Task: estimate the GGA-PBEsol result for Na1 Sc1 Se2 (space group P3m1) (using the CuScSe$_{2}$ cell parameters).
Answer: C$_{44}$ -84.53 GPa

Task: estimate the Stillinger-Weber (force field) result for Hg2CdSeTe2 (space group P3m1).
Answer: C$_{44}$ 16.24 GPa, VRH Poisson's ratio 0.324, v$_{L}$ (polycrystal) 3.071 km s⁻¹, aggregate shear-wave velocity V$_{S}$ 1.566 km s⁻¹ and Debye temperature from elastic constants 165.1 K

Task: estimate the GGA-PBEsol result for cesium tetrafluoromanganate(II) (space group I4/mmm).
Answer: C$_{44}$ 7.63 GPa, largest single-site spin moment (m$_{max}$) 4.445 μB, VRH Poisson's ratio 0.336, v$_{L}$ (polycrystal) 3.383 km s⁻¹, aggregate shear-wave velocity V$_{S}$ 1.682 km s⁻¹ and Debye temperature from elastic constants 209.0 K

Q: What does GGA-PBEsol give for ordered SnS$_{0.8}$Se$_{0.2}$ (space group I4/m)?
A: The C$_{44}$ is 17.26 GPa, the VRH Poisson's ratio is 0.277, the v$_{L}$ (polycrystal) is 4.304 km s⁻¹, the aggregate shear-wave velocity V$_{S}$ is 2.393 km s⁻¹ and the Debye temperature from elastic constants is 274.0 K.

Q: What does GGA-PBEsol give for Ca1 Cu1 (space group Pm$\bar{3}$m)?
A: The C$_{44}$ is 25.29 GPa, the VRH Poisson's ratio is 0.280, the v$_{L}$ (polycrystal) is 4.231 km s⁻¹, the aggregate shear-wave velocity V$_{S}$ is 2.338 km s⁻¹ and the Debye temperature from elastic constants is 279.3 K.

Task: estimate the SevenNet-0 (machine-learned potential) result for Mo1 Ru5 Si4 (space group P4/mmm).
Answer: C$_{44}$ 47.85 GPa, VRH Poisson's ratio 0.406, v$_{L}$ (polycrystal) 6.252 km s⁻¹, aggregate shear-wave velocity V$_{S}$ 2.491 km s⁻¹ and Debye temperature from elastic constants 355.2 K

Task: estimate the PET-OMat-S (machine-learned potential) result for CoNi3Ge2 (space group P3m1).
Answer: C$_{44}$ 37.54 GPa, VRH Poisson's ratio 0.378, v$_{L}$ (polycrystal) 5.221 km s⁻¹, aggregate shear-wave velocity V$_{S}$ 2.312 km s⁻¹ and Debye temperature from elastic constants 341.4 K

Q: What does MACE-MPA-0 (machine-learned potential) give for Sr3NiO4 (space group R-3c)?
A: The C$_{44}$ is 43.53 GPa, the VRH Poisson's ratio is 0.281, the v$_{L}$ (polycrystal) is 5.333 km s⁻¹, the aggregate shear-wave velocity V$_{S}$ is 2.945 km s⁻¹ and the Debye temperature from elastic constants is 387.5 K.

Q: What does PET-OMat-S (machine-learned potential) give for Ba1 Cu2 Ir1 (space group R$\bar{3}$m)?
A: The C$_{44}$ is 7.98 GPa and the VRH Poisson's ratio is 0.354.

Q: What does SevenNet-0 (machine-learned potential) give for ordered NaMg$_{0.5}$Zn$_{0.5}$F$_{3}$ (space group R3)?
A: The C$_{44}$ is 27.81 GPa, the VRH Poisson's ratio is 0.300, the v$_{L}$ (polycrystal) is 5.452 km s⁻¹, the aggregate shear-wave velocity V$_{S}$ is 2.916 km s⁻¹ and the Debye temperature from elastic constants is 417.4 K.

Q: What does GGA-PBEsol give for Co1 Ir1 Si1 (space group P4/nmm)?
A: The C$_{44}$ is 60.12 GPa, the aggregate shear-wave velocity V$_{S}$ is 2.626 km s⁻¹ and the Debye temperature from elastic constants is 383.1 K.

Task: estimate the PET-OMat-S (machine-learned potential) result for Ba1 Bi1 H1 Zn1 (space group P3m1) (using the SrZnBiH cell parameters).
Answer: C$_{44}$ 37.07 GPa, VRH Poisson's ratio 0.255, v$_{L}$ (polycrystal) 3.559 km s⁻¹, aggregate shear-wave velocity V$_{S}$ 2.040 km s⁻¹ and Debye temperature from elastic constants 237.0 K

Task: estimate the r²SCAN result for Cd2 Ti1 Zn1 (space group P4/mmm) (remark: doubtful: differences from other cells or methods may come from unequal k-meshes, smearings or other settings).
Answer: C$_{44}$ 58.02 GPa

Task: estimate the PET-OMAD-S (machine-learned potential) result for La2 Rb1 Se4 Tl1 (space group P$\bar{6}$m2).
Answer: C$_{44}$ 19.46 GPa, VRH Poisson's ratio 0.330, v$_{L}$ (polycrystal) 2.954 km s⁻¹, aggregate shear-wave velocity V$_{S}$ 1.487 km s⁻¹ and Debye temperature from elastic constants 156.6 K

Q: What does PET-OMat-S (machine-learned potential) give for Cu2 Ir1 Ni3 (space group P$\bar{3}$m1)?
A: The C$_{44}$ is 64.65 GPa, the VRH Poisson's ratio is 0.320, the v$_{L}$ (polycrystal) is 5.097 km s⁻¹, the aggregate shear-wave velocity V$_{S}$ is 2.623 km s⁻¹ and the Debye temperature from elastic constants is 384.2 K.

Task: estimate the PET-MAD-S 1.6 (machine-learned potential) result for Ca4 Hg1 Pb2 (space group R$\bar{3}$m).
Answer: C$_{44}$ 22.70 GPa, VRH Poisson's ratio 0.206, v$_{L}$ (polycrystal) 3.289 km s⁻¹, aggregate shear-wave velocity V$_{S}$ 2.002 km s⁻¹ and Debye temperature from elastic constants 207.3 K